Computed values

Sc6PtCu5 (Cmmm) by r2SCAN → mean Bader basin volume (Sc) 11.3 Å³, mean Bader basin volume (Pt) 28.6 Å³, mean Bader basin volume (Cu) 21.7 Å³
AlIn$_2$ZnBa (No. 119) by r2SCAN → mean Bader basin volume (Ba) 28.3 Å³, mean Bader basin volume (Zn) 21.5 Å³, mean Bader basin volume (In) 30.8 Å³, mean Bader basin volume (Al) 19.6 Å³
CaMg6ZnO8 (P4/mmm) by r2SCAN → mean Bader basin volume (Ca) 9.6 Å³, mean Bader basin volume (Mg) 4.7 Å³, mean Bader basin volume (Zn) 9.0 Å³, mean Bader basin volume (O) 14.2 Å³
ZnPtLa (No. 187) by r2SCAN → mean Bader basin volume (La) 21.9 Å³, mean Bader basin volume (Pt) 27.9 Å³, mean Bader basin volume (Zn) 17.6 Å³